First-principles data

compound & space group & functional & Ni 3d orbital occupancy per atom & centroid of the occupied Ni 3d PDOS (E$_{VBM}$ = 0) [eV] & Pd 4d orbital occupancy per atom & centroid of the occupied Pd 4d PDOS (E$_{VBM}$ = 0) [eV] & O 2p orbital occupancy per atom & centroid of the occupied O 2p PDOS (E$_{VBM}$ = 0) [eV] \\
\hline
rhombohedral Mg$_3$Ni$_3$PdO$_8$ & R$\bar{3}$m, rhombohedral & r²SCAN+U & 8.2 & -2.69 & 7.9 & -3.79 & 5.2 & -2.96 \\